Computed values

Formula	System	Method	Remark	ΔE relative to the polar Pca2_1 phase [meV per formula unit]
tetragonal (P42/nmc) Hf0.5Zr0.5O2 with Al on 3.12% of the cation sites, Y on 3.12% of the cation sites and compensating vacancies on 1.56% of the O sites	stress-free, one quasi-random Hf15Zr15AlYO63 cell	r2SCAN+rVV10	this method missed its lab check	12.6
tetragonal (P42/nmc) Hf0.5Zr0.5O2 with Y on 12.5% of the cation sites, Ge on 6.25% of the cation sites and compensating vacancies on 3.12% of the O sites	stress-free, one quasi-random Hf13Zr13Y4Ge2O62 cell	r2SCAN+rVV10	this method missed its lab check	-40.1
m-ZrO2 (space group P21/c) with substitutional Al at 3.12% and Sc at 3.12% of cation sites plus charge-compensating vacancies at 1.56% of O sites	zero pressure, one Zr30AlScO63 SQS	GGA-PBEsol	not checked against measurements	-50.9
monoclinic (P21/c) ZrO2 with La on 12.5% of the cation sites and compensating vacancies on 3.12% of the O sites, with the dopants filling adjacent cation planes in turn, normal to the polar phase's b axis	stress-free, Zr28La4O62 cell	DFT-LDA	not checked against measurements	-2.5
tetragonal (P42/nmc) Hf0.5Zr0.5O2 with S on 3.12% of the anion sites	stress-free, one quasi-random Hf16Zr16O62S2 cell	r2SCAN+rVV10	this method missed its lab check; the tetragonal cell is distorted, and is tetragonal only on average	53.0
t-phase HfO2 (space group P42/nmc) with 9.38 cation% Ti	zero pressure, one Hf29Ti3O64 SQS	HSE06 on r2SCAN+rVV10 geometries	the same calculation in r2SCAN+rVV10 missed its lab check; the tetragonal cell is distorted, and is tetragonal only on average	33.7
antipolar orthorhombic (Pbca) ZrO2 with Al on 3.12% of the cation sites and Ta on 3.12% of the cation sites	stress-free, one quasi-random Zr30AlTaO64 cell	GGA-PBEsol	not checked against measurements	-6.0
Hf0.5Zr0.5O2:Al,F (P21/c monoclinic) with 3.12% cation-site Al and 1.56% anion-site F	zero pressure, one Zr16Hf15AlO63F SQS	r2SCAN meta-GGA	not checked against measurements	-53.3
La,Ge-codoped t-ZrO2 (P42/nmc) with 12.5% La and 6.25% Ge on the cation sublattice and 3.12% of O sites vacant for charge compensation	zero pressure, one Zr26La4Ge2O62 SQS	HSE06 on r2SCAN+rVV10 geometries	the same calculation in r2SCAN+rVV10 missed its lab check; the polar phase is strongly distorted; a more distorted form of the stress-free polar phase is lower; the tetragonal cell is distorted, and is tetragonal only on average	-52.2
ZrO2, orthorhombic Pbca, antipolar, V_O site fraction 4.69%, uncompensated	Zr32O61 periodic cell, no epitaxial constraint, relaxed lattice	HSE06 on r2SCAN+rVV10 geometries	not checked against measurements	-12.2
cerium-doped HfO2, monoclinic P21/c polymorph, 12.5% cation-site doping	zero pressure, one Hf28Ce4O64 SQS	HSE06 on r2SCAN+rVV10 geometries	not checked against measurements	-44.6
tetragonal (P42/nmc) HfO2 with uncompensated O vacancies on 4.69% of the O sites	Hf32O61 periodic cell, no epitaxial constraint, relaxed lattice	r2SCAN meta-GGA	the same calculation in r2SCAN+rVV10 missed its lab check; the tetragonal cell has distorted in this method	68.4
oxygen-deficient antipolar Pbca HfO2 with cation fractions of 6.25% Y and 3.12% Si compensated by vacancies at 1.56% of the oxygen positions	zero pressure, one Hf29Y2SiO63 SQS	r2SCAN+rVV10	not checked against measurements	-10.4
Y/Ta co-substituted Hf0.5Zr0.5O2 (monoclinic, P21/c) with cation fractions of 12.5% and 12.5%, respectively	zero pressure, one Hf12Zr12Y4Ta4O64 SQS	r2SCAN meta-GGA	not checked against measurements	-37.5
Y-Nb co-doped Pbcn HfO2 (12.5 cat.% Y, 12.5 cat.% Nb)	zero pressure, one Hf24Y4Nb4O64 SQS	r2SCAN+rVV10	not checked against measurements	51.3
antipolar orthorhombic (Pbca) ZrO2 with Y on 12.5% of the cation sites and compensating vacancies on 3.12% of the O sites, with the dopants filling adjacent cation planes in turn, normal to the polar phase's b axis	Zr28Y4O62 periodic cell, no epitaxial constraint, relaxed lattice	r2SCAN meta-GGA	not checked against measurements; the polar phase is strongly distorted	0.8
Ti-doped Pbcn HfO2 (6.25 cat.% Ti)	zero pressure, one Hf30Ti2O64 SQS	r2SCAN+rVV10	not checked against measurements	44.7
m-HfO2 (P21/c) with Zr on 50% of cation sites, arranged so the dopants fill neighbouring cation planes in turn, the planes normal to the polar phase's b axis	Hf16Zr16O64 periodic cell, no epitaxial constraint, relaxed lattice	GGA-PBEsol	not checked against measurements	-56.2
Cd-doped Pbcn HfO2 (9.38 cat.% Cd) with compensating O vacancies on 4.69% of O sites	zero pressure, one Hf29Cd3O61 SQS	r2SCAN meta-GGA	not checked against measurements	116.2
tetragonal (P42/nmc) HfO2 with Zr on 50% of the cation sites	stress-free, one quasi-random Hf16Zr16O64 cell	GGA-PBEsol	the same calculation in r2SCAN+rVV10 missed its lab check	50.4
tetragonal P42/nmc Hf0.5Zr0.5O2 with Sm substituting 6.25% of the cation sites and charge-compensating vacancies on 1.56% of the O sites	zero pressure, one Hf15Zr15Sm2O63 SQS	r2SCAN meta-GGA	the same calculation in r2SCAN+rVV10 missed its lab check; the tetragonal cell is distorted, and is tetragonal only on average	17.5
Sc-doped Pbcn HfO2 (12.5 cat.% Sc) with compensating O vacancies on 3.12% of O sites	zero pressure, one Hf28Sc4O62 SQS	r2SCAN+rVV10	not checked against measurements	86.3
Ti-doped Pbcn Hf0.5Zr0.5O2 (3.12 cat.% Ti)	zero pressure, one Zr16Hf15TiO64 SQS	r2SCAN+rVV10	not checked against measurements	78.3
Cr-substituted m-phase ZrO2 (P21/c) with a Cr cation fraction of 6.25% and a compensating O-vacancy fraction of 1.56%	zero pressure, one Zr30Cr2O63 SQS	GGA-PBEsol	not checked against measurements	-49.1
tetragonal (P42/nmc) ZrO2 with Y on 6.25% of the cation sites, Ti on 3.12% of the cation sites and compensating vacancies on 1.56% of the O sites	stress-free, one quasi-random Zr29Y2TiO63 cell	GGA-PBEsol	the same calculation in r2SCAN+rVV10 missed its lab check	-13.0
Si-doped t-HfO2 (P42/nmc) with 3.12% cation substitution and 1.56% of O sites vacant, the vacancies left uncompensated	zero pressure, one Hf31SiO63 SQS	r2SCAN+rVV10	this method missed its lab check	38.7
Sc-substituted m-phase ZrO2 (P21/c) with a Sc cation fraction of 18.8% and a compensating O-vacancy fraction of 4.69%	zero pressure, one Zr26Sc6O61 SQS	r2SCAN meta-GGA	not checked against measurements; a more distorted form of the stress-free polar phase is lower	-67.7
t-phase ZrO2 (space group P42/nmc) with 3.12 cation% Te	zero pressure, one Zr31TeO64 SQS	r2SCAN+rVV10	this method missed its lab check	38.1
In-doped Pbcn HfO2 (18.8 cat.% In) with compensating O vacancies on 4.69% of O sites	zero pressure, one Hf26In6O61 SQS	r2SCAN meta-GGA	not checked against measurements	65.4
tetragonal (P42/nmc) HfO2 with V on 12.5% of the cation sites and N on 6.25% of the anion sites	stress-free, one quasi-random Hf28V4O60N4 cell	DFT-LDA	the same calculation in r2SCAN+rVV10 missed its lab check; the tetragonal cell is distorted, and is tetragonal only on average	0.6
antipolar orthorhombic Hf0.5Zr0.5O2 (Pbca) with 3.12% N substitution on the anion sublattice and 1.56% compensating vacancies on the O sublattice	zero pressure, one Hf16Zr16O61N2 SQS	GGA-PBEsol	not checked against measurements	-10.5
t-phase ZrO2 (space group P42/nmc) with 6.25 cation% Te	zero pressure, one Zr30Te2O64 SQS	HSE06 on r2SCAN+rVV10 geometries	the same calculation in r2SCAN+rVV10 missed its lab check	49.9